Simulation summary

With RPBE//rev-vdW-DF2, we obtain for tetragonal Mo₅Si₃ in I4/mcm (remark: not checked against measurements) a Gibbs free energy of formation at 200 °C (harmonic approximation) of -0.386 eV atom⁻¹, a Gibbs free energy of formation at 300 °C (harmonic approximation) of -0.386 eV atom⁻¹ and a Gibbs free energy of formation at 400 °C (harmonic approximation) of -0.386 eV atom⁻¹.

Calculations on molybdenum boride (MoB) in I4₁/amd with r2SCAN+rVV10//rev-vdW-DF2 (remark: not checked against measurements) yield a Gibbs free energy of formation at 200 °C (harmonic approximation) of -0.548 eV atom⁻¹, a Gibbs free energy of formation at 300 °C (harmonic approximation) of -0.549 eV atom⁻¹ and a Gibbs free energy of formation at 400 °C (harmonic approximation) of -0.549 eV atom⁻¹.

With r2SCAN+rVV10//rev-vdW-DF2, we obtain for wurtzite ZnO in P63mc (remark: not checked against measurements; has imaginary modes) a formation free energy at 200 °C including harmonic vibrational contributions, with solid Zn and O₂ gas at 1 bar as reference states of -1.420 eV atom⁻¹, a formation free energy at 300 °C including harmonic vibrational contributions, with solid Zn and O₂ gas at 1 bar as reference states of -1.370 eV atom⁻¹ and a formation free energy at 400 °C including harmonic vibrational contributions, with solid Zn and O₂ gas at 1 bar as reference states of -1.321 eV atom⁻¹.

With r2SCAN+rVV10//rev-vdW-DF2, we obtain for molybdenum iodide (MoI₃) in P6₃/mcm (remark: not checked against measurements; has imaginary modes; open d shells are described poorly without a U) a formation free energy at 200 °C including harmonic vibrational contributions, with solid Mo and I2 gas at 1 bar as reference states of -0.382 eV atom⁻¹, a formation free energy at 300 °C including harmonic vibrational contributions, with solid Mo and I2 gas at 1 bar as reference states of -0.325 eV atom⁻¹ and a formation free energy at 400 °C including harmonic vibrational contributions, with solid Mo and I2 gas at 1 bar as reference states of -0.269 eV atom⁻¹.

Calculations on CaCl2-type PtO₂ with RPBE//rev-vdW-DF2 (remark: not checked against measurements) yield a formation free energy at 200 °C including harmonic vibrational contributions, with solid Pt and O₂ gas at 1 bar as reference states of 0.045 eV atom⁻¹, a formation free energy at 300 °C including harmonic vibrational contributions, with solid Pt and O₂ gas at 1 bar as reference states of 0.112 eV atom⁻¹ and a formation free energy at 400 °C including harmonic vibrational contributions, with solid Pt and O₂ gas at 1 bar as reference states of 0.179 eV atom⁻¹.

Calculations on zirconium phosphide (Zr₇P₄) in C2/m with optB88-vdW//rev-vdW-DF2 (remark: not checked against measurements) yield a ΔGf(200 °C) in the harmonic approximation, relative to solid Zr and black P of -1.167 eV atom⁻¹, a ΔGf(300 °C) in the harmonic approximation, relative to solid Zr and black P of -1.161 eV atom⁻¹ and a ΔGf(400 °C) in the harmonic approximation, relative to solid Zr and black P of -1.155 eV atom⁻¹.

With optB88-vdW//rev-vdW-DF2, we obtain for WOI3 in Pnnm (remark: not checked against measurements; open d shells are described poorly without a U) a harmonic free energy of formation at 200 °C from solid W and O₂ gas at 1 bar and I2 gas at 1 bar of -0.701 eV atom⁻¹, a harmonic free energy of formation at 300 °C from solid W and O₂ gas at 1 bar and I2 gas at 1 bar of -0.636 eV atom⁻¹ and a harmonic free energy of formation at 400 °C from solid W and O₂ gas at 1 bar and I2 gas at 1 bar of -0.572 eV atom⁻¹.

With optB88-vdW//rev-vdW-DF2, we obtain for Mo3P in I-42m (remark: not checked against measurements) a ΔGf(200 °C) in the harmonic approximation, relative to solid Mo and black P of -0.311 eV atom⁻¹, a ΔGf(300 °C) in the harmonic approximation, relative to solid Mo and black P of -0.311 eV atom⁻¹ and a ΔGf(400 °C) in the harmonic approximation, relative to solid Mo and black P of -0.311 eV atom⁻¹.